When cubic K2MnVF6 [Fm-3m, No. 225] is calculated with r²SCAN, the bulk modulus is 75 GPa.

When LiAgB2O4 [P-1] is calculated with r²SCAN+rVV10, the bulk modulus is 60 GPa.

We ran r²SCAN on VCrH2 [R-3m] (no spin) and found that its bulk modulus is 234 GPa.

When hexagonal WSi2N4 [P6_3/mmc, No. 194] is calculated with r²SCAN+rVV10, the bulk modulus is 142 GPa.

When orthorhombic FeAl2BO6 [Pmn2_1, No. 31] is calculated with r²SCAN+U, the bulk modulus is 191 GPa.

We ran r²SCAN on hexagonal SrAlSi [P-6m2, No. 187] and found that its bulk modulus is 56 GPa.

We ran r²SCAN on monoclinic Cs2Nb2O3N2 [C2/m, No. 12] and found that its bulk modulus is 59 GPa.

We ran r²SCAN on monoclinic caesium diuranate [C2/m, No. 12] and found that its bulk modulus is 54 GPa.